As<sub>2</sub>Ge<sub>3</sub>P (space group C2/m) by r2SCAN+rVV10 -> nearest-neighbour Ge–P distance 2.34 Å, nearest-neighbour Ge–As distance 2.44 Å, Ge–Ge nearest-neighbor distance 2.45 Å
stannite Cu2HgGeTe4 (space group I-42m) by r2SCAN+rVV10 -> nearest-neighbour Cu–Te distance 2.55 Å, nearest-neighbour Ge–Te distance 2.63 Å, nearest-neighbour Hg–Te distance 2.83 Å
Sr2N (space group R-3m) by r2SCAN+rVV10 -> nearest-neighbour Sr–N distance 2.59 Å
HfP<sub>2</sub> (space group Pnma) by r2SCAN -> P–P nearest-neighbor distance 2.35 Å, nearest-neighbour Hf–P distance 2.68 Å
CaVCl4 (space group C2/m) by r2SCAN+U+rVV10 -> nearest-neighbour V–Cl distance 2.50 Å, nearest-neighbour Ca–Cl distance 2.69 Å
CO2 (space group P42/mnm) by r2SCAN+rVV10 -> nearest-neighbour C–O distance 1.16 Å
Rb<sub>2</sub>Mo<sub>2</sub>O<sub>5</sub>(C<sub>2</sub>O<sub>4</sub>)<sub>2</sub>·2H<sub>2</sub>O (space group P2<sub>1</sub>/c) by r2SCAN+rVV10 -> nearest-neighbour H–O distance 0.98 Å, nearest-neighbour C–O distance 1.22 Å, nearest-neighbour Mo–O distance 1.70 Å, nearest-neighbour Rb–O distance 2.79 Å
Ir<sub>2</sub>La<sub>6</sub>O (space group P2<sub>1</sub>/c) by r2SCAN -> nearest-neighbour La–O distance 2.52 Å, nearest-neighbour La–Ir distance 2.80 Å
Ca<sub>2</sub>La<sub>2</sub>Pd<sub>15</sub> (space group R-3m) by r2SCAN -> Pd–Pd nearest-neighbor distance 2.63 Å, nearest-neighbour Ca–Pd distance 2.80 Å, nearest-neighbour La–Pd distance 3.19 Å
monoclinic HfO<sub>2</sub> by r2SCAN -> nearest-neighbour Hf–O distance 2.04 Å
Cl<sub>8</sub>In<sub>2</sub>Zn<sub>3</sub> (space group C2/m) by r2SCAN+rVV10 -> nearest-neighbour Zn–Cl distance 2.23 Å, nearest-neighbour In–Cl distance 2.86 Å
FeSO4 (space group Pnma) by r2SCAN+U -> nearest-neighbour S–O distance 1.47 Å, nearest-neighbour Fe–O distance 2.02 Å
BrH<sub>2</sub>Pu (space group R-3m) by r2SCAN+rVV10 -> nearest-neighbour Pu–H distance 2.23 Å, nearest-neighbour H–Br distance 2.96 Å
V5Al2C3 (space group R-3m) by r2SCAN -> nearest-neighbour V–C distance 1.99 Å, nearest-neighbour V–Al distance 2.73 Å
Nb (space group Im-3m) by r2SCAN -> Nb–Nb nearest-neighbor distance 2.86 Å
C5H2N2O6U (space group C2/c) by r2SCAN+rVV10 -> nearest-neighbour N–H distance 1.03 Å, nearest-neighbour C–H distance 1.07 Å, nearest-neighbour C–O distance 1.26 Å, nearest-neighbour C–N distance 1.32 Å, nearest-neighbour U–O distance 1.77 Å
CuHf<sub>2</sub>Sb<sub>3</sub> (space group P-4m2) by r2SCAN -> nearest-neighbour Cu–Sb distance 2.76 Å, nearest-neighbour Hf–Sb distance 2.92 Å
C<sub>2</sub>TaTi (space group R-3m) by r2SCAN -> nearest-neighbour Ti–C distance 2.19 Å, nearest-neighbour Ta–C distance 2.21 Å
Ba<sub>2</sub>Ge<sub>2</sub>O<sub>7</sub>Zn (space group P-42<sub>1</sub>m) by r2SCAN -> nearest-neighbour Ge–O distance 1.72 Å, nearest-neighbour Zn–O distance 1.97 Å, nearest-neighbour Ba–O distance 2.67 Å
delafossite AgInO<sub>2</sub> by r2SCAN -> nearest-neighbour Ag–O distance 2.08 Å, nearest-neighbour In–O distance 2.18 Å
GaMoO<sub>4</sub> (space group I4<sub>1</sub>md) by r2SCAN+U -> nearest-neighbour Mo–O distance 1.89 Å, nearest-neighbour Ga–O distance 1.96 Å
Bi<sub>2</sub>O<sub>3</sub> (space group P-42<sub>1</sub>c) by r2SCAN -> nearest-neighbour Bi–O distance 2.11 Å
AsRh<sub>2</sub>Te (space group P4mm) by r2SCAN+rVV10 -> nearest-neighbour Rh–As distance 2.40 Å, nearest-neighbour Rh–Te distance 2.58 Å
skippenite (Bi<sub>2</sub>Se<sub>2</sub>Te) by r2SCAN+rVV10 -> nearest-neighbour Bi–Se distance 2.87 Å, nearest-neighbour Bi–Te distance 3.24 Å